First-principles data

Task: estimate the PET-OMat-S (machine-learned potential) result for monoclinic Ni2GeSi in P21/m, #11.
Answer: formation energy -0.38 eV/atom

Q: What does PBEsol+D3(BJ) give for the (001) surface of LiH in Fm-3m (22.1 Å film)?
A: The electron affinity χ is 1.73 eV.

Task: estimate the DFT-r2SCAN result for orthorhombic K3RbNi2O4 (potassium rubidium nickel oxide) in Amm2, #38.
Answer: largest on-site spin moment 1.282 μ_B

Q: What does PET-OMat-S (machine-learned potential) give for Sn substituting for P in tetragonal GaAl3P2Sb2 in P-4m2, #115 (1 out of 8)?
A: The substitutional energy is 1.92 eV.

Q: What does MACE-MPA-0 (machine-learned potential) give for a neutral missing N atom (site 2 of 2) in beta-tritin tetranitride (N-rich limit, 28-atom supercell)?
A: The ΔE_f is 0.43 eV.

Task: estimate the AM05 result for a neutral missing In atom (site 2 of 3) in rhombohedral In3GaO6 (indium gallium oxide) in R3, #146 (calculated in a cell of 40 atoms).
Answer: computed largest energy gap near the Fermi level 0.912 eV and computed gap between the highest occupied and lowest unoccupied levels 0.050 eV

Q: What does MACE-MPA-0 (machine-learned potential) give for CsRb3Na2O6 in Pmm2?
A: The highest Gamma-point phonon wavenumber of the calculated cell is 827.2 1/cm.

Task: estimate the rigid-ion Morse (force field) result for tetragonal SnSiO4 in P-421m, #113.
Answer: volume per atom 10.1 A^3/atom

Q: What does WC give for the (110) face of cubic CaMgGe (calcium magnesium germanide) in F-43m, #216 (9.6 Å thick film)?
A: The IP is 3.19 eV.

Task: estimate the MS2 result for the (100) face of orthorhombic IrPtSi2 (iridium platinum silicide) in Pmn21, #31 (7.1 Å thick film).
Answer: computed VBM–CBM gap 0.00 eV

Q: What does EAM (force field) give for Ti3Cu2Al in Pmmn (remark: doubtful: it relaxed to a cell whose proportions differ from the given one's by over 8%; without LO-TO splitting)?
A: The maximum zone-center phonon frequency (no LO-TO splitting) is 294 1/cm.

Task: estimate the HSE06@PBE result for the orthorhombic germanium (001) surface in Cmcm, #63 (H-terminated 19.8 Å slab) (remark: doubtful: the step to a band edge, which was taken from another method's bands, may not hold here).
Answer: electron affinity χ 3.75 eV

Task: estimate the PET-OMat-S (machine-learned potential) result for monoclinic Ca2Si2AsP2Br3 in Cm, #8.
Answer: formation energy -0.71 eV/atom

Task: estimate the DFT-PBE result for orthorhombic AuPTeI in Pmc21, #26.
Answer: average bond length from P to its 3 closest atoms 2.471 angstrom

Task: estimate the SevenNet-0 (machine-learned potential) result for monoclinic La3Y3Nb2O14 (lanthanum yttrium niobium oxide) in Pm, #6.
Answer: volume per atom 14.4 A^3/atom

Q: What does WC give for rhombohedral InGa3SbP3 in R3m, #160?
A: The volume per atom is 23.6 A^3/atom.

Q: What does DFT-PBEsol give for trigonal GaAlBi2 intermetallic in P3m1, #156?
A: The volume per atom is 31.8 A^3/atom.

Task: estimate the DFT (LDA) result for monoclinic In2ScGa3N6 (indium scandium gallium nitride) in Cm, #8 (remark: doubtful: it includes the strain energy of another functional's geometry).
Answer: formation energy referenced to the Cm phases of InGa2N3 and InSc2N3 27.16 meV atom⁻¹

Task: estimate the HSE06@PBE result for a two-dimensional structure of monoclinic HfZrSe4 (hafnium zirconium selenide) in C2/m, #12 (2 layers thick).
Answer: IP 6.00 eV

Q: What does DFT-r2SCAN give for the cubic boron monoarsenide (110) surface (8.5 Å thick film)?
A: The electron affinity χ is 4.71 eV.

Task: estimate the DFT-PBE result for Sr substituting for Y (4-fold site) in trigonal LaY2LuO6 (lanthanum yttrium lutetium oxide) in P3m1, #156 (1 out of 6) (remark: doubtful).
Answer: net spin magnetic moment per cell 0.998 μ_B

Q: What does DFT-PBEsol give for Cu substituting for Pt in orthorhombic ZrPtSi2 (zirconium platinum silicide) in Pmn21, #31 (1 out of 8)?
A: The cell length a is 4.059 angstrom, the unit-cell edge length b is 5.736 angstrom, the unit-cell edge length c is 5.280 angstrom, the average distance from the dopant site to its 7 nearest neighbors is 2.562 angstrom and the lattice volume change on a per-atom basis is -0.582 %.

Task: estimate the DFT-PBE result for orthorhombic HfZr3O8 (hafnium zirconium oxide) in Pmm2, #25.
Answer: cell length a 3.617 angstrom, unit-cell edge length b 7.233 angstrom and unit-cell edge length c 5.278 angstrom

Q: What does DFT-PBE give for a neutral Au-on-Ni antisite in NiAu in R-3m (32-atom cell, Au-rich)?
A: The ΔE_f is 0.10 eV.

Task: estimate the HSE06@PBE result for the (110) surface of AlSb in F-43m (11.0 Å film).
Answer: IP 5.14 eV
Experiment gives the (110) surface of AlSb (F-43m) an ionisation energy of 5.22 eV (single crystal, (110) face, 2e+17 carriers per cm³, 300 K, p-type, photoemission threshold).

Task: estimate the optB86b-vdW result for TiPtSe2Te2 in Pm.
Answer: electronic density of states near the Fermi level (within about 0.4 eV) 0.345 states/eV per atom

Q: What does DFT-PBEsol give for the (110) surface of chalcopyrite AgGaS2 in I-42d (4.1 Å film)?
A: The IP is 6.36 eV.

Task: estimate the DFT-PBE result for the marcasite-type ruthenium ditelluride (100) surface in Pnnm, #58 (13.4 Å thick film).
Answer: average nearest-neighbor distance ⟨d_NN⟩ 2.598 angstrom, slab thickness d between the centres of the outermost atoms 12.94 angstrom and minimum atomic pair distance r_min 2.521 angstrom

Task: estimate the DFT-PBEsol result for hexagonal MoIr intermetallic in P-6m2, #187 (remark: doubtful: it includes the strain energy of another functional's geometry).
Answer: formation energy -0.19 eV/atom

Task: estimate the PET-OMat-S+D3(BJ) (machine-learned potential) result for ZrSnS4 in P2/m.
Answer: shear modulus (VRH average) 23.05 GPa, Hill-averaged Young's modulus 58.04 GPa and Poisson's ratio (Hill) 0.259

Q: What does TPSS give for a neutral W vacancy in TaW2N3 in P-6m2 (24-atom cell, from the pure elements) (remark: doubtful: it includes the strain energy of another functional's geometry)?
A: The ΔE_f is -1.65 eV.

Q: What does DFT-PBE give for orthorhombic PdNiGe (palladium nickel germanide) in Pmn21, #31 (remark: doubtful: it includes the strain energy of another functional's geometry)?
A: The formation energy is -0.26 eV/atom.